Calculations on Gd3K3O5NH (space group Cmc2_1) with r2SCAN yield a calculated Eg of 3.68 eV. Calculations on NbO2 (space group Pna21) with r2SCAN yield a B0 of 215 GPa. In experiments on NbO2 (tetragonal, I41/a), the bulk modulus is 234.55 GPa (298 K, isothermal, Hill average from single-crystal constants, ultrasonic pulse). Calculations on DyKSe2 (space group R-3m) with r²SCAN+rVV10 yield a shear modulus G of 28 GPa and an elastic modulus (E) of 69 GPa. Calculations on Mg8Cu16GeSi8Se23S8 (space group Cm) with r²SCANh (remark: the magnetic order is undecided) yield a maximum on-site magnetic moment of 0.32 μB and a μ0M of 0.02 T. Calculations on Ga2Mg3Te4O18 (space group R32) with r2SCAN yield an E_form of -1.72 eV atom⁻¹. Calculations on GaBe2Hg2CuTe6 (space group C2) with HSE06 yield a calculated Eg of 1.48 eV. Calculations on IrLiTeO6 (space group P-31c) with r2SCAN yield an average volume per atom of 11.7 Å³ per atom. With r2SCAN, we obtain for a (31-1)-oriented TaZr3Hf2C3N3 surface (space group P2/m) an E_vac − EF of 2.72 eV.